DFT results

[HSE12] TaV3Co4Ge4 (Cm): average DOS within approximately ±0.4 eV of the Fermi level = 0.216 states/eV per atom
[GGA-PBEsol] SnCd6S3Se4 (Cm), +2% biaxial strain in the (001) plane: average DOS within approximately ±0.4 eV of the Fermi level = 0.086 states/eV per atom, energy relative to the unstrained structure = 5.705 meV atom⁻¹, mean biaxial stress (tension positive) = 2.222 GPa
[optB88-vdW] WMoNb2V4Te16 (Amm2): average DOS within approximately ±0.4 eV of the Fermi level = 0.523 states/eV per atom, spin polarization ratio near the Fermi energy = 0.00 %, largest local spin magnetic moment μ_spin = 1.132 μ_B
[AM05] Al10WNb (P312): average DOS within approximately ±0.4 eV of the Fermi level = 0.399 states/eV per atom
[HSE] Hf4FeZn3 (P4/mmm), spins alternating (001) planes: average DOS within approximately ±0.4 eV of the Fermi level = 0.337 states/eV per atom, largest local spin magnetic moment μ_spin = 1.889 μ_B
[GGA-PBEsol] L12 Al3Pu: average DOS within approximately ±0.4 eV of the Fermi level = 1.070 states/eV per atom, largest local spin magnetic moment μ_spin = 4.833 μ_B
[r²SCAN] AlPdGd (Pnma): average DOS within approximately ±0.4 eV of the Fermi level = 0.492 states/eV per atom, spin polarization ratio near the Fermi energy = 21.25 %, largest local spin magnetic moment μ_spin = 6.878 μ_B
[WC] Au9CoAg2 (C2/m): average DOS within approximately ±0.4 eV of the Fermi level = 0.540 states/eV per atom, spin polarization ratio near the Fermi energy = -48.77 %, largest local spin magnetic moment μ_spin = 1.847 μ_B